Simulation summary

Task: estimate the r²SCAN+rVV10//rev-vdW-DF2 result for the dissociation of adsorbed AlH(CH3)2 into adsorbed AlH(CH3) and CH3 on Al-terminated Al3Ta(110) with 5.7 preadsorbed I atoms per nm² (1.4 nm² cell) (remark: the same calculation in rev-vdW-DF2 missed its lab check on clean surfaces' barriers; the layer rearranges into a higher form than its reference, and a lower one may exist; an adsorbed state may be short-lived; only an estimate, as no saddle converged; further bonds break past the saddle; the top lies below the separated reactants or products).
Answer: reverse activation barrier from the separately adsorbed products -0.06 eV

Q: What does rev-vdW-DF2 give for the reaction Si3H8* → SiH3SiH2* + SiH3* on Si-terminated Mo3Si(110) precovered with 14.8 F per nm² (1.35 nm² cell) (remark: this method missed its lab check on clean surfaces' barriers; the surface itself rearranges; the layer rearranges into a higher form than its reference, and a lower one may exist; the layer rearranges into a lower form than its reference; the layer has a lower arrangement that the search missed; counts from the reactant's rearranged layer; the top may be too high, as its layer is in a higher form than the reactant's; may include a further rebuilding of the surface; the barrier may be too low, as DFT didn't follow the whole path; an earlier saddle may be higher)?
A: The reverse activation barrier from the separately adsorbed products is 3.04 eV.